Formula & Symmetry & Case & Theory & Remark & Result \\
\hline
HfWO$_5$ & No. 25 & - & DFT-PBE & - & hole mass (harmonic mean over directions) 2.413 m_e \\
In$_3$Al$_2$As$_5$ & No. 160 & - & DFT-r2SCAN & - & hole mass (harmonic mean over directions) 0.143 m_e \\
LaYSc2O6 & Cm & -1% biaxial strain in the (001) plane & DFT (LDA) & doubtful & hole mass (harmonic mean over directions) 1.892 m_e \\
wurtzite boron phosphide & - & -1% biaxial strain in the (0001) plane & DFT-PBE & - & hole mass (harmonic mean over directions) 0.364 m_e; energy relative to the unstrained cell 3.869 meV/atom; mean in-plane stress, positive in tension -4.777 GPa \\
KLaSn2O6 & P4/mmm & -1.5% uniaxial strain along [001] & DFT-PBEsol & doubtful & hole mass (harmonic mean over directions) 1.901 m_e \\
tantalum pentoxide & No. 65 & +3% biaxial strain in the (001) plane, other dimensions held & DFT-PBE & - & hole mass (harmonic mean over directions) 2.330 m_e; energy relative to the unstrained cell 39.43 meV/atom; mean in-plane stress, positive in tension 14.09 GPa \\
hexagonal lanthanum oxide & - & -3% biaxial strain in the (0001) plane & PBE+D3(BJ) & - & hole mass (harmonic mean over directions) 1.290 m_e \\
PbHg3Zn2S6 & P3m1 & - & GLLB-SC & - & hole mass (harmonic mean over directions) 0.417 m_e \\
orthorhombic silicon disulfide & No. 72 & +0.8% biaxial strain in the (001) plane & r2SCAN+D4 & - & hole mass (harmonic mean over directions) 1.656 m_e; energy relative to the unstrained cell 0.227 meV/atom; mean in-plane stress, positive in tension 0.179 GPa \\
Ga$_4$PAs$_3$ & No. 38 & - & DFT (LDA) & - & hole mass (harmonic mean over directions) 0.096 m_e \\
Sc$_4$In$_3$GaN$_8$ & No. 6 & - & mBJ & - & hole mass (harmonic mean over directions) 0.585 m_e \\
rubidium aluminate & No. 227 & -1.5% biaxial strain in the (110) plane & DFT-PBE & doubtful & hole mass (harmonic mean over directions) 1.484 m_e; energy relative to the unstrained cell 4.837 meV/atom \\
Mg2SSe & P3m1 & at 2 GPa & mBJ & doubtful & hole mass (harmonic mean over directions) 0.839 m_e \\
GaAlP$_2$ & No. 160 & - & DFT-PBEsol & - & hole mass (harmonic mean over directions) 0.290 m_e \\
Ge2ZrSnO6 & R3m & +1% biaxial strain in the (10-10) plane & DFT-PBEsol & doubtful & hole mass (harmonic mean over directions) 2.011 m_e \\
MoSeTe & P-6m2 & +1.5% biaxial strain in the (0001) plane & DFT-r2SCAN & - & hole mass (harmonic mean over directions) 0.851 m_e \\